1. Sc5Ir4Pd (P4/mmm), (110) surface, 6.7 Å film: DFT-PBEsol average DOS within approximately ±0.2 eV of the Fermi level 0.580 states/eV per atom
2. Ga1 Hf5 Mn4 (P4/mmm), (110) surface, 4.5 Å thick layer: PBEsol+DMFT largest persistent d-electron local moment in the paramagnet 2.438 Bohr magnetons, maximum instantaneous local moment of a d shell 2.949 Bohr magnetons